PBE0@PBE gives the (010) facet of hafnium orthosilicate in Cmmm (slab thickness = 9.8 Å) an ionization potential (IP) of 8.51 eV.